Sc3FeIn3Ge2 (#157), neutral In-on-Sc antisite (In_Sc), 27-atom host supercell; DFT-PBEsol; mean density of states in a window of roughly ±0.4 eV centred on E_F 0.511 states/eV per atom
Heusler ScCu2Ga, (110) face, film thickness 10.8 Å; r2SCAN+SOC; mean density of states in a window of roughly ±0.2 eV centred on E_F 0.467 states/eV per atom
SrIr2In2 (#139); SevenNet-l3i5 (machine-learned potential); average volume per atom 23 Å³/atom
BiInNi2O6 (#146), Mg replacing Bi (Mg_Bi), site fraction 1/4; PBEsol+DMFT; maximum dynamically screened moment of a d shell in the paramagnetic state 1.656 Bohr magnetons; largest instantaneous d-shell magnetic moment 1.787 Bohr magnetons
orthorhombic SiSe2 (Ibam), V substituting for Si, 1 in 12; rVV10; substitution energy -0.2 eV
Pb3SnSe4 (P4/mmm), (110) surface, 9.1 Å film; hybrid DFT (HSE06); ⟨d_NN⟩ 2.970 angstrom; film thickness measured between the outermost atomic centers 6.047 angstrom; minimum nearest-neighbour distance 2.882 angstrom
VCu2 (#139), (001) face, film thickness 11.3 Å; DFT (r2SCAN); ⟨d_NN⟩ 2.518 angstrom; film thickness measured between the outermost atomic centers 9.429 angstrom; minimum nearest-neighbour distance 2.518 angstrom
Cs2PtF4Br2 (#139); N12; calculated VBM–CBM gap 1.6 eV
NbRu3Ni2Al4 (#38), (010) face, film thickness 4.2 Å; hybrid DFT (HSE06) (remark: doubtful: it includes the strain energy of another functional's geometry); γ_surf 2.3 J/m^2
Tl5Br4I (#12); HSEsol; calculated VBM–CBM gap 2.8 eV
Sc3CuO (Cmcm), (110) surface, 9.4 Å film; HISS (remark: doubtful: it includes the strain energy of another functional's geometry); γ_surf 1.5 J/m^2
At (#64); r2SCAN+D3(BJ); average volume per atom 45 Å³/atom